According to AM05, AlC2Ta3 (P63/mmc) ([1-100] axis strained by +1.5%, remaining dimensions unchanged) has a DOS within ~0.4 eV of E_F of 0.211 states/eV per atom.
At the HSE06 hybrid DFT level, NOP (Cc) shows a computed lowest direct bandgap of 7.210 eV.
According to PBEsol0+SOC, Hg2PbS4Zn (I-42m) has a computed band gap of 2.04 eV.
According to HSE06 hybrid DFT, NiLuZn (P-62m) has a computed band gap of 0.00 eV.
According to vdW-DF-cx, Ta3Si (I4/mmm) (on the lattice of Zr3Si) has a DOS within ~0.2 eV of E_F of 1.355 states/eV per atom and a ⟨v_F⟩ of 2.227 10⁵ m/s.
According to PET-MAD-S 1.6 (machine-learned potential), PdTa2 (P4/nmm) has a bulk modulus of 166 GPa.
According to r2SCAN meta-GGA, NbNiPt2 (I-4m2) has a ΔE_f of -0.58 eV atom⁻¹.
According to r2SCAN meta-GGA, MgBeZnSe3 (P3m1) has a directionally averaged hole effective mass (harmonic mean) of 0.386 m₀.